1. SrMnPoO6 (P312): DFT-r2SCAN occupation n_3d per Mn atom 4.8, band center ε_3d − E_VBM of occupied Mn states -2.76 eV, occupation n_6p per Po atom 1.3, band center ε_6p − E_VBM of occupied Po states -4.62 eV, occupation n_2p per O atom 5.0, band center ε_2p − E_VBM of occupied O states -2.12 eV
2. strontium yttrium sulfide (SrY2S4) (Cmcm): r2SCAN+rVV10 shifted to the HSE06 gap computed offset of the absorption onset above the band gap 0.64 eV, lowest photon energy with direct absorption coefficient α_dir ≥ 10 μm⁻¹ 3.68 eV, absorption coefficient at 589 nm from direct transitions 0.00 per μm, theoretical maximum power conversion efficiency of a 0.5 μm thick solar cell from direct absorption 5.3 %